First-principles data

With one-shot HSE06 on r2SCAN+rVV10 orbitals and geometries, we obtain for a free-standing (001) film of 4 cation layers cut from tetragonal (P42/nmc) HfO2 (indexed on a 3.6 × 3.6 × 5.2 Å cell, in-plane lattice relaxed, with areas as cut, bare) (remark: not checked against measurements; the film left that phase as it relaxed, and what it became depends on the search) a surface excess energy per unit area relative to the parent crystal, averaged over both sides of 0.655 J m-2 and a relative energy ΔE referenced to monoclinic P21/c bulk of 415.2 meV per cation.

Calculations on a freestanding (0001)-oriented film of wurtzite ZnO (P63mc, 6 cation layers thick) (2×2 cell (36 Å²), adsorbed ion pairs at 1 per cell, F⁻ on the positive face, H⁺ on the negative face) with PBEsol on r2SCAN+rVV10 geometries (remark: not checked against measurements; unsure, as the film's gap is nearly or fully closed in r2SCAN+rVV10; includes the effect of the field from its faces' net charge) yield a surface excess energy per unit area relative to the parent crystal and gaseous HF at 0 K, averaged over both sides of 0.866 J m-2 and a formation energy from bulk wurtzite (P63mc) and free HF molecules at 0 K of 162.9 meV per cation.

Calculations on a slab model of the orthorhombic Pca21 Hf0.5Zr0.5O2 (101) surface (free-standing, 8 cation layers) (P along c, Hf and Zr ordered on alternate planes, 1 NH substituted for as many O per 37 Å² on each face) with LDA on r2SCAN+rVV10 geometries (remark: not checked against measurements; includes the effect of the field from its faces' net charge; it may have no barrier to the lower form; only metastable) yield an area-normalized excess energy ΔE/2A (average of both faces, relative to the crystal and free NH3 and H2O at 0 K) of 2.426 J m-2 and a total energy referenced to the monoclinic (P21/c) bulk crystal and isolated NH3 and H2O at T = 0 K of 740.0 meV per cation.

With one-shot HSE06 on r2SCAN+rVV10 orbitals and geometries, we obtain for a slab model of the orthorhombic Pca21 ZrO2 (011) surface (free-standing, 8 cation layers) (clean slab at -3% equibiaxial strain, polar axis along [001]) (remark: not checked against measurements; includes the effect of the field from its faces' net charge; it may have no barrier to the lower form; only metastable) a surface excess energy per unit area, averaged over both sides and referenced to the equally strained crystal of 1.894 J m-2 and a relative energy (unstrained monoclinic P21/c bulk taken as zero) of 655.1 meV per cation.